Within r2SCAN, hcp Cd (P63/mmc) is found to have a c-axis resistivity–mean free path product of 12.30 10⁻¹⁶ Ω m².
Sc2HfAlN (P4/mmm) was studied in r2SCAN, where its c-axis resistivity–mean free path product equals 13.42 10⁻¹⁶ Ω m².
Within r2SCAN, CaAu2GaAl (I-4m2) (on the lattice of CaZn2GaAl) is found to have a c-axis resistivity–mean free path product of 12.97 10⁻¹⁶ Ω m².
Within r2SCAN, Y2NiAuC (P4/mmm) is found to have a c-axis resistivity–mean free path product of 7.603 10⁻¹⁶ Ω m².
Within PBEsol, ZnAgCu (I4mm) is found to have a c-axis resistivity–mean free path product of 9.103 10⁻¹⁶ Ω m².
TiTa2W3 (P4/mmm) was studied in r2SCAN, where its c-axis resistivity–mean free path product equals 7.039 10⁻¹⁶ Ω m².
Within r2SCAN, Pd3Si2 (P-3m1) is found to have a c-axis resistivity–mean free path product of 8.673 10⁻¹⁶ Ω m².
Within PBEsol, Zn4SnSb (P4/mmm) is found to have a c-axis resistivity–mean free path product of 45.97 10⁻¹⁶ Ω m², a Poisson's ratio from the Hill-averaged bulk and shear moduli of 0.325, a polycrystalline longitudinal sound velocity of 3.705 km s⁻¹, a transverse acoustic velocity v_T in polycrystalline form of 1.885 km s⁻¹ and a Debye temperature from elastic wave velocities of 227.6 K.
CuAl2-type AgIn2 was studied in PBEsol, where its c-axis resistivity–mean free path product equals 10.18 10⁻¹⁶ Ω m².
Within PBEsol, SrCuGe2Si (I4mm) is found to have a c-axis resistivity–mean free path product of 57.75 10⁻¹⁶ Ω m².
AgB (R-3m) was studied in r²SCAN+rVV10, where its c-axis resistivity–mean free path product equals 16.51 10⁻¹⁶ Ω m².
Within PBEsol, Ca2Ni (I4/mcm) (on the lattice of Ca2Rh) is found to have a c-axis resistivity–mean free path product of 15.94 10⁻¹⁶ Ω m².
Within r2SCAN, Sc2S (P63/mmc) (on the lattice of Sc2Se) is found to have a c-axis resistivity–mean free path product of 8.007 10⁻¹⁶ Ω m².
Within r2SCAN, MgSc2Ir (P4/mmm) is found to have a c-axis resistivity–mean free path product of 12.54 10⁻¹⁶ Ω m².
Within r2SCAN, Zr2InMg (P4/mmm) (on the lattice of Zr2InAl) (remark: doubtful) is found to have a c-axis resistivity–mean free path product of 24.79 10⁻¹⁶ Ω m².
Within r²SCAN+rVV10, NbNi2Al (P4/mmm) is found to have a c-axis resistivity–mean free path product of 12.31 10⁻¹⁶ Ω m².
Within r2SCAN, Y2CoCuC (P4/mmm) is found to have a c-axis resistivity–mean free path product of 11.90 10⁻¹⁶ Ω m².
Within r2SCAN, RbZn5 (P6/mmm) is found to have a c-axis resistivity–mean free path product of 6.633 10⁻¹⁶ Ω m².
Within PBEsol, Y3AlN (Pm-3m) (+1.6% biaxial strain in the (111) plane, other dimensions held) is found to have a c-axis resistivity–mean free path product of 23.00 10⁻¹⁶ Ω m², an E(ε) − E(0) of 7.630 meV/atom and a mean in-plane normal stress in the tension-positive convention of 3.480 GPa.
Sr2NiZnN (P4/mmm) was studied in r2SCAN, where its c-axis resistivity–mean free path product equals 6.169 10⁻¹⁶ Ω m².
Within r2SCAN, Y2CoPdC (P4/mmm) is found to have a c-axis resistivity–mean free path product of 7.885 10⁻¹⁶ Ω m².
Within r2SCAN, Sr2Ir2GaSi (P4mm) (on the lattice of Sr2Ir2GaGe) is found to have a c-axis resistivity–mean free path product of 21.89 10⁻¹⁶ Ω m².
LaCu2B2C (I4/mmm) (on the lattice of LaIr2B2C) was studied in PBEsol, where its c-axis resistivity–mean free path product equals 11.48 10⁻¹⁶ Ω m².
Within r²SCAN+rVV10, LaAgIn3 (I4mm) is found to have a c-axis resistivity–mean free path product of 74.89 10⁻¹⁶ Ω m².
Within PBEsol, TaV (P4/nmm) (2 + 2 superlattice) is found to have a c-axis resistivity–mean free path product of 4.726 10⁻¹⁶ Ω m².
Within BLYP, V (Im-3m) (-0.75% uniaxial strain along [111]) is found to have a c-axis resistivity–mean free path product of 3.525 10⁻¹⁶ Ω m², an E(ε) − E(0) of 0.035 meV/atom and an applied uniaxial stress (σ > 0 for tension) of -0.262 GPa.
Within r2SCAN, Ni2Cu2Ge (P-3m1) (on the lattice of Ni2Zn2Ge) is found to have a c-axis resistivity–mean free path product of 9.042 10⁻¹⁶ Ω m².
MgCu (P4/mmm) was studied in r2SCAN, where its c-axis resistivity–mean free path product equals 8.329 10⁻¹⁶ Ω m².
YPd2AgGa2 (P-3m1) was studied in r2SCAN, where its c-axis resistivity–mean free path product equals 13.50 10⁻¹⁶ Ω m².
YNbSi (P4/nmm) was studied in r2SCAN, where its c-axis resistivity–mean free path product equals 12.71 10⁻¹⁶ Ω m².
ZrCuGe (P4/nmm) was studied in r2SCAN, where its c-axis resistivity–mean free path product equals 14.67 10⁻¹⁶ Ω m².
W5Mo (P-3m1) was studied in r2SCAN, where its c-axis resistivity–mean free path product equals 8.314 10⁻¹⁶ Ω m².